Simulation summary

crystal  space group  case  theory  surface formation energy [J/m²]
Ba3SrCa2W2O12  P1  (211) surface  r2SCAN+rVV10  1.33
cubic Sc2Ni  Fd-3m  (311) surface plane, non-spin-polarized  r2SCAN+rVV10  1.72
langasite-type La3Ga5SnO14  -  (02-21) surface plane  DFT (r2SCAN)  1.26
W3Al2Si4  C2  (20-1) surface  DFT (r2SCAN)  2.25
orthorhombic Ti3IrO  Cmcm  (010) surface plane  DFT (r2SCAN)  2.00
monoclinic Co19Si8B4  C2  (021) surface plane  DFT (r2SCAN)  2.38
triclinic Sr3LaFe2Ta2O12  P1  (01-1) surface plane  DFT (r2SCAN)  1.12
orthorhombic ScHf5Si4  Amm2  (113) surface plane  DFT (r2SCAN)  2.01
monoclinic TlBiP2Se6  P21/c  (100) surface plane  r2SCAN+rVV10  0.22
orthorhombic BaAg6O4  Pnna  (101) surface plane  DFT (r2SCAN)  0.68
tetragonal Ta5Mo  P4/mmm  (102) surface plane  DFT (r2SCAN)  2.82
ScHf2NbCo8  R3m  (02-21) surface, no spin  DFT-PBEsol  2.76
θ-Ni2Si  P63/mmc  (10-13) surface plane, non-spin-polarized  DFT-PBEsol  2.14
NbVP  Pnma  (210) surface  DFT (r2SCAN)  1.95
211 MAX phase Ta2AlC  -  (0001) surface plane  DFT (r2SCAN)  2.56
orthorhombic BaCd4Ge2  Cmmm  (131) surface plane  DFT (r2SCAN)  0.57